Computed values

A (11-20)-oriented surface of ordered Cd₀.₅Zn₀.₅Se (space group R3m) (thickness t = 12.6 Å) was studied in PBE, where its mean distance to the nearest neighbour equals 2.503 Å, its distance between the film's outermost nuclei equals 11.24 Å and its shortest distance between two atoms equals 2.421 Å.
A sheet of epsilon-gallium(II) telluride (3-layer) was studied in r²SCAN+D3(BJ), where its mean distance to the nearest neighbour equals 2.546 Å, its height between the outermost atoms equals 21.92 Å and its mean spacing of the layers equals 8.488 Å.
Within PBE, a (001)-oriented surface of PtTiSi (space group Pnma) (thickness t = 3.7 Å) is found to have a mean distance to the nearest neighbour of 2.452 Å, a distance between the film's outermost nuclei of 2.255 Å and a shortest distance between two atoms of 2.361 Å.
A (110)-oriented surface of PdCs₂F₆ (space group Fm-3m) (thickness t = 6.3 Å) was studied in PBEsol, where its mean distance to the nearest neighbour equals 2.164 Å, its distance between the film's outermost nuclei equals 5.529 Å and its shortest distance between two atoms equals 1.912 Å.
A sheet of ordered Cd₀.₅Zn₀.₅Cl₂ (space group C2/m) (2-layer) was studied in PBE+D3(BJ), where its mean distance to the nearest neighbour equals 2.513 Å, its height between the outermost atoms equals 8.763 Å and its mean spacing of the layers equals 5.882 Å.
Within PBEsol, a (11-20)-oriented surface of AlScY₂O₆ (space group P-6m2) (thickness t = 7.0 Å) is found to have a mean distance to the nearest neighbour of 1.963 Å, a distance between the film's outermost nuclei of 5.414 Å and a shortest distance between two atoms of 1.770 Å.
The (11-20) surface of Ba2PCl (space group R-3m) (4.6 Å film) was studied in LDA, where its mean distance to the nearest neighbour equals 2.935 Å, its distance between the film's outermost nuclei equals 2.026 Å and its shortest distance between two atoms equals 2.918 Å.
Within r2SCAN, a (11-20)-oriented surface of Cd₂CaP₂ (space group P-3m1) (thickness t = 8.6 Å) is found to have a mean distance to the nearest neighbour of 2.659 Å, a distance between the film's outermost nuclei of 6.629 Å and a shortest distance between two atoms of 2.589 Å.
A (001)-oriented surface of rock-salt scandium bismuthide (space group Fm-3m) (thickness t = 8.9 Å) was studied in PBEsol, where its mean distance to the nearest neighbour equals 2.914 Å, its distance between the film's outermost nuclei equals 6.199 Å and its shortest distance between two atoms equals 2.854 Å.
Within PBEsol, a (110) film of AlGaCu (~8 Å thick, outermost Al replaced by In) is found to have a mean distance to the nearest neighbour of 2.490 Å, a height between the outermost atoms of 6.917 Å and a distance from a replaced site to the nearest atom of the rest of the film of 2.643 Å.
A (010)-oriented surface of NiFeB₂ (space group Pmn2₁) (thickness t = 15.3 Å) was studied in PBEsol (remark: doubtful), where its mean distance to the nearest neighbour equals 1.944 Å, its distance between the film's outermost nuclei equals 14.15 Å and its shortest distance between two atoms equals 1.808 Å.
The (100) surface of ThNi (space group Pnma) (6.9 Å film) was studied in r2SCAN, where its mean distance to the nearest neighbour equals 2.691 Å, its distance between the film's outermost nuclei equals 5.819 Å and its shortest distance between two atoms equals 2.647 Å.
Within PBE, a (110)-oriented surface of B2 LaMg (space group Pm-3m) (thickness t = 8.4 Å) is found to have a mean distance to the nearest neighbour of 3.374 Å, a distance between the film's outermost nuclei of 5.533 Å and a shortest distance between two atoms of 3.345 Å.
A (010)-oriented surface of Ta₂S₅ (space group Pmmn) (thickness t = 15.0 Å) was studied in PBEsol, where its mean distance to the nearest neighbour equals 2.267 Å, its distance between the film's outermost nuclei equals 13.15 Å and its shortest distance between two atoms equals 2.165 Å.
The (11-20) surface of wurtzite MgO (space group P63mc) (9.9 Å film) was studied in PBEsol, where its mean distance to the nearest neighbour equals 1.939 Å, its distance between the film's outermost nuclei equals 8.217 Å and its shortest distance between two atoms equals 1.903 Å.
The (010) surface of SnGe4STe4 (space group Cm) (8.4 Å film) was studied in PBE, where its mean distance to the nearest neighbour equals 2.712 Å, its distance between the film's outermost nuclei equals 6.723 Å and its shortest distance between two atoms equals 2.398 Å.
Within LDA, a (010) film of TiGeSi (about 8 Å thick, orientation given in the ordered crystal's axes, with carbon in place of the outermost germanium) is found to have a mean distance to the nearest neighbour of 2.333 Å, a height between the outermost atoms of 5.971 Å and a distance from a replaced site to the nearest atom of the rest of the film of 2.006 Å.
Within r2SCAN, a (100)-oriented surface of epsilon-SnAg₃ (thickness t = 4.8 Å) is found to have a mean distance to the nearest neighbour of 2.943 Å, a distance between the film's outermost nuclei of 2.601 Å and a shortest distance between two atoms of 2.936 Å.
A (10-10)-oriented surface of zinc telluride (ZnTe) (space group P6₃mc) (thickness t = 5.0 Å) was studied in PBEsol, where its mean distance to the nearest neighbour equals 2.489 Å, its distance between the film's outermost nuclei equals 4.324 Å and its shortest distance between two atoms equals 2.380 Å.
A (110)-oriented surface of zinc-blende indium(III) antimonide (thickness t = 6.9 Å) was studied in LDA, where its mean distance to the nearest neighbour equals 2.798 Å, its distance between the film's outermost nuclei equals 5.118 Å and its shortest distance between two atoms equals 2.788 Å.
The (11-20) surface of HgMg3S3Se (space group P3m1) (10.3 Å film) was studied in PBE, where its mean distance to the nearest neighbour equals 2.453 Å, its distance between the film's outermost nuclei equals 8.740 Å and its shortest distance between two atoms equals 2.365 Å.
A sheet of Hf4S3Se5 (space group Cm) (2 layers) was studied in PBE+D3(BJ), where its mean distance to the nearest neighbour equals 2.584 Å, its height between the outermost atoms equals 9.300 Å and its mean spacing of the layers equals 6.026 Å.
The (001) surface of rock-salt InN (space group Fm-3m) (13.9 Å film) was studied in PBEsol, where its mean distance to the nearest neighbour equals 2.308 Å, its distance between the film's outermost nuclei equals 11.59 Å and its shortest distance between two atoms equals 2.298 Å.
A sheet of ReMoS₄ (space group Cm) (1 ML) was studied in PBE+D3(BJ), where its mean distance to the nearest neighbour equals 2.390 Å, its height between the outermost atoms equals 3.304 Å, its lattice constant a equals 3.101 Å and its lattice constant b equals 5.493 Å.
A (11-20)-oriented surface of magnesium silicon nitride (MgSiN₂) (space group R3m) (thickness t = 6.2 Å) was studied in PBEsol, where its mean distance to the nearest neighbour equals 1.761 Å, its distance between the film's outermost nuclei equals 5.156 Å and its shortest distance between two atoms equals 1.631 Å.
Within PBE, the (11-20) surface of In2CN (space group R-3m) (10.0 Å film) is found to have a mean distance to the nearest neighbour of 2.315 Å, a distance between the film's outermost nuclei of 8.342 Å and a shortest distance between two atoms of 2.219 Å.
A (001)-oriented surface of bcc iron (space group Im-3m) (thickness t = 7.2 Å) was studied in PBEsol, where its mean distance to the nearest neighbour equals 2.411 Å, its distance between the film's outermost nuclei equals 5.602 Å and its shortest distance between two atoms equals 2.404 Å.
A (11-20)-oriented surface of BAlAsSb (space group R3m) (thickness t = 3.9 Å) was studied in PBE, where its mean distance to the nearest neighbour equals 2.172 Å, its distance between the film's outermost nuclei equals 2.600 Å and its shortest distance between two atoms equals 2.035 Å.
Within PBE, a (0001) film of germanium(IV) nitride (Ge₃N₄) (~8 Å thick, outermost N replaced by Sb) is found to have a mean distance to the nearest neighbour of 1.928 Å, a height between the outermost atoms of 9.018 Å and a distance from a replaced site to the nearest atom of the rest of the film of 3.049 Å.
The (001) surface of ZrTa2Si6 (space group C222) (20.1 Å film) was studied in PBE, where its mean distance to the nearest neighbour equals 2.605 Å, its distance between the film's outermost nuclei equals 18.01 Å and its shortest distance between two atoms equals 2.574 Å.
Within PBEsol, a (100)-oriented surface of Ca₅Ba₂ (space group C2/m) (thickness t = 6.6 Å) is found to have a mean distance to the nearest neighbour of 3.782 Å, a distance between the film's outermost nuclei of 5.210 Å and a shortest distance between two atoms of 3.645 Å.
A (11-20)-oriented surface of gamma-molybdenum monocarbide (thickness t = 8.7 Å) was studied in PBEsol, where its mean distance to the nearest neighbour equals 2.113 Å, its distance between the film's outermost nuclei equals 7.052 Å and its shortest distance between two atoms equals 2.019 Å.